r2SCAN+U run on Mo3O6(PO4)2 (space group C2), element: Li finished: mean binding energy of Li in the voids = 3.74 eV per atom, mean voltage on filling with Li = 3.74 V, swelling on filling with Li = 7.9 %, Li atoms taken up per formula unit = 2, energy above rivals once filled with Li = 40 meV per atom
r2SCAN+rVV10 run on CsCuThSe3 (space group Cmcm) finished: energy to give off solid Se = 1.48 eV per Se atom, mass that the first step gives off as Se = 5.9 %
r2SCAN fit to orders, Monte Carlo run on PdPtF6 (space group R-3), transition: Curie finished: Curie temperature by the fit to orders = 52 K [experiment: Curie temperature = 25 K]
r2SCAN+rVV10 run on NaLiBe2N2 (space group I4/mcm) finished: formation energy = -0.8 eV per atom
a learned potential, at 300 K with vibrations, on a structure that the potential relaxed and DFT didn't run on Mg2Ti2NbN5 (space group I41/a) finished: volume at 300 K with vibrations by a learned potential = 9.94 Å³ per atom
GGA-PBE run on MnTa3O6 (space group P63/mcm) finished: density = 9.19 g/cm³, energy above competing phases = 214 meV/atom, cohesive energy = 6.91 eV/atom, states at Fermi level = 0.17 per eV per atom
r2SCANh run on Ba2CaPoO6 (space group R-3) finished: computed least direct gap = 3.38 eV, computed band gap with spin-orbit coupling = 3.34 eV, density = 6.56 g/cm³, energy above competing phases = -79 meV/atom
r2SCAN+rVV10 run on Ti2Ta3HgF2 (space group C2/m) finished: density = 11.00 g/cm³, energy above competing phases = 102 meV/atom, cohesive energy = 5.84 eV/atom, states at Fermi level = 0.72 per eV per atom